crystal & case & theory & remark & result \\
\hline
gaseous BiEt3 & - & PBE0-D3(BJ) & - & Bi-C distance (centre to ligand) 2.264 Å; intrinsic atomic orbital charge on the central Bi 0.65 e; Bader charge on the central Bi 0.89 e \\
clean Ru(0001) surface & bis(ethylcyclopentadienyl)ruthenium adsorbed on a full inhibitor layer of iodoethane (bound by EtI → C2H4* + I* + ½ H2; 2.5 per nm²), in-plane cell area 1.57 nm², pressure of the gas 10 Pa & transition-state theory on r2SCAN+rVV10 & not checked against measurements; with estimated vibrations & log10 of the equilibrium fractional coverage by the intact molecule, ignoring reactions (250 °C) -5.7 \\